bare (0001) face of ruthenium, reaction SiMe2(tBu)(NMe2) → SiMe2(tBu)* + NMe2* (SiMe2(tBu)(NMe2) = (tert-butyl)(dimethylamino)dimethylsilane), 1.01 nm² of surface per supercell by rev-vdW-DF2//r²SCAN+rVV10 (remark: r2SCAN+rVV10 missed its lab check on barriers; a lower path may exist; crowded by its periodic images) → activation barrier from the adsorbed state 1.23 eV, TS energy relative to separated reactants 0.25 eV